- Pd at the Σ3 (112)[1-10] symmetric tilt grain boundary in bcc Mo, one solute atom per 0.73 nm²: r2SCAN (remark: only its sign was checked against measurements) Rice-Wang strengthening energy per solute atom (positive = strengthening, negative = embrittling), solute in its most stable site on either fracture surface -1.11 eV, work of separation with solute minus that without, per area (solute at the most stable site of either fracture surface) -0.24 J/m²
- Zr at the Cu Σ3 (111)[1$\bar{1}$0] symmetric tilt GB (fcc), 0.66 nm² per solute atom: PBEsol (remark: only its sign in r2SCAN was checked against measurements) Rice-Wang strengthening energy per solute atom (positive = strengthening, negative = embrittling), solute in its most stable site on either fracture surface -0.37 eV
- Ag at the coherent Cu(111)/bilayer h-BN interface, 1 solute per 0.66 nm², 1:1 surface unit cell match, twist angle 0°, BN strain 0.7% and 0.7%: r2SCAN+rVV10 (remark: the same calculation in r2SCAN missed its lab check; an idealized interface, with no sites tried inside the BN) Rice-Wang change in work of separation per solute atom, solute on the Cu fracture surface (negative if embrittling) -0.06 eV, Δ(2γ_int), solute on the Cu fracture surface -0.01 J/m²
- F_i at the Σ5 (310)[001] STGB of CsCl-type RhAl, 0.84 nm² per solute atom: PBEsol (remark: not checked against measurements) Rice-Wang strengthening energy per solute atom (positive = strengthening, negative = embrittling), solute in its most stable site on either fracture surface -2.26 eV
- interstitial B at the metastable form of the Σ5 (310)[001] symmetric tilt grain boundary in θ-CuAl2, 0.91 nm² per solute atom: PBEsol (remark: not checked against measurements) Rice-Wang change in work of separation per solute atom, solute left in its as-cleaved position (negative if embrittling) 0.27 eV
- N at the Rh Σ3 (111)[1$\bar{1}$0] symmetric tilt GB (fcc), 0.75 nm² per solute atom: r2SCAN (remark: only its sign was checked against measurements; the host has moments that may be an artifact) Rice-Wang change in work of separation per solute atom, solute left in its as-cleaved position (negative if embrittling) -0.47 eV, areal change in separation energy caused by the solute, with no solute rearrangement to other sites on the fracture surface -0.10 J/m²
- Si at the Al Σ3 (112)[1$\bar{1}$0] symmetric tilt GB (fcc), 0.78 nm² per solute atom: r2SCAN (remark: only its sign was checked against measurements) Rice-Wang change in work of separation per solute atom, solute left in its as-cleaved position (negative if embrittling) 0.06 eV, areal change in separation energy caused by the solute, with no solute rearrangement to other sites on the fracture surface 0.01 J/m²
- Cu substituting for Al at the Σ3 (111)[1-10] symmetric tilt grain boundary in CsCl-type IrAl, one solute atom per 0.62 nm²: PBEsol (remark: not checked against measurements; the fracture surfaces are metastable) Rice-Wang strengthening energy per solute atom (positive = strengthening, negative = embrittling), solute in its most stable site on either fracture surface 0.05 eV
- Zr at the Cu(111)/3C-SiC(111) coincidence interface with Si-terminated SiC, 1 solute per 0.72 nm², 13:9 surface unit cell match, twist angle 13.9°, SiC strain -1.4% and -1.4%: RPBE (remark: the same calculation in r2SCAN missed its lab check; an idealized interface, with no sites tried inside the SiC; the conductor would break within itself first; includes a transfer of charge that parted faces wouldn't have) Rice-Wang embrittlement energy per solute atom, signed negative for embrittlers and positive for cohesion enhancers, solute ending up on the SiC fracture surface 0.55 eV
- Sc at the (11-21)[1-100] symmetric tilt grain boundary in hcp Ru, one solute atom per 0.84 nm²: PBEsol (remark: only its sign in r2SCAN was checked against measurements) Rice-Wang strengthening energy per solute atom (positive = strengthening, negative = embrittling), solute in its most stable site on either fracture surface -1.81 eV
- Ti substituting for Al at the Σ3 (112)[1$\bar{1}$0] symmetric tilt grain boundary in RuAl with the CsCl structure, 0.87 nm² per solute atom: r2SCAN (remark: not checked against measurements; the host has moments that may be an artifact) Rice-Wang change in work of separation per solute atom, solute left in its as-cleaved position (negative if embrittling) 0.47 eV, areal change in separation energy caused by the solute, with no solute rearrangement to other sites on the fracture surface 0.09 J/m², energy to transfer the solute from a substitutional site in bulk RuAl to the free-surface site where cleavage leaves it 0.37 eV
- interstitial C at the (011) twin boundary in C54 TiSi$_2$, one solute atom per 1.13 nm², Miller indices for the setting with short a, intermediate b and long c: PBEsol (remark: not checked against measurements; the fracture surfaces are metastable) Rice-Wang strengthening energy per solute atom (positive = strengthening, negative = embrittling), solute in its most stable site on either fracture surface -2.18 eV
- Mo at the coincidence interface of Ru(0001) with Ti-terminated TiN(111), one solute atom per 1.01 nm², matched at 16:13 surface cells, rotated by 13.9°, TiN strained by 0.3% and 0.3%: r2SCAN (remark: this method missed its lab check; an idealized interface, with no sites tried inside the TiN; the conductor would break within itself first) Rice-Wang embrittlement energy per solute atom, signed negative for embrittlers and positive for cohesion enhancers, solute ending up on the TiN fracture surface 2.25 eV, change in work of separation per unit area, solute on the TiN fracture surface 0.36 J/m²
- Ru at the Cu(111)/TaN(0001) coincidence interface with Ta-terminated WC-type TaN, 1 solute per 0.66 nm², 4:3 surface unit cell match, twist angle 30°, TaN strain -0.6% and -0.6%: r2SCAN (remark: this method missed its lab check; an idealized interface, with no sites tried inside the TaN; the host has moments that may be an artifact; the conductor would break within itself first) Rice-Wang embrittlement energy per solute atom, signed negative for embrittlers and positive for cohesion enhancers, solute ending up on the TaN fracture surface -0.39 eV, change in work of separation per unit area, solute on the TaN fracture surface -0.09 J/m²
- Sb at the Cu(111)/β-Si$_3$N$_4$(0001) coincidence interface, 1 solute per 0.50 nm², 9:1 surface unit cell match, twist angle 0°, Si$_3$N$_4$ strain -0.3% and -0.3%: RPBE (remark: the same calculation in r2SCAN missed its lab check; an idealized interface, with no sites tried inside the Si3N4; the conductor would break within itself first; the fracture surfaces are metastable; includes a transfer of charge that parted faces wouldn't have) Rice-Wang embrittlement energy per solute atom, signed negative for embrittlers and positive for cohesion enhancers, solute ending up on the Si$_3$N$_4$ fracture surface -0.15 eV
- Cl at the coincidence interface of Mo(110) with Ti-terminated TiN(111), one solute atom per 0.98 nm², matched at 14:13 surface cells, rotated by 0.8°, TiN strained by 0.2% and -2.7%: r2SCAN (remark: this method missed its lab check; an idealized interface, with no sites tried inside the TiN) Rice-Wang change in work of separation per solute atom, solute on the Mo fracture surface (negative if embrittling) -4.68 eV, Δ(2γ_int), solute on the Mo fracture surface -0.76 J/m²